Calculated properties

Cu1 Ge1 La3 S7 [#173], point defect Mg_La
functional: r2SCAN with HSE06 band edges
remark: further charges may be stable
(-/0) charge transition level above the VBM: 0.63 eV
(-/0) charge transition level below the CBM: 2.08 eV

CaZn2Sb2 [P-3m1], C on Sb's site
functional: r2SCAN+rVV10 with HSE06 band edges
(-/0) charge transition level above the VBM: 0.01 eV
(-/0) charge transition level below the CBM: 0.49 eV

Sc2Te2.25Se0.75 [#70], configurationally random alloy
functional: HSE06 hybrid DFT
calculated band-gap energy (incl. SOC): 0.47 eV
calculated direct band gap: 0.74 eV
calculated band gap bowing parameter: 0.32 eV

Cu2 Mg1 Se3 Si1 Te1 [#8], point defect F_Se, site 2a at 0.89 0 0.74
functional: r2SCAN with HSE06 band edges
(-/+) charge transition level above the VBM: 1.08 eV
(-/+) charge transition level below the CBM: 0.70 eV

HfCu2P2 (hafnium copper phosphide) [#164], (10-11) face, terminated by Cu over P
functional: r2SCAN meta-GGA
scalar surface stress ½ Tr f (positive if tensile): 0.0 N/m

BaCa2Mg9 intermetallic [#166], (10-11) face, terminated by a half layer of Ba over Mg
functional: r2SCAN meta-GGA
work function Φ: 2.79 eV

3C-SiC [F-43m], Al on Si's site next to B on C's site
functional: HSE06 hybrid DFT
remark: Al_Si(0) may not be converged
E_bind for E_F at the VBM (positive means attraction): 0.94 eV
E_bind for neutral defects (positive means attraction): 1.11 eV

2H-WSe2 [P63/mmc], O on Se's site
functional: HSE06 hybrid DFT
M_tot (q = 0): 0 μ_B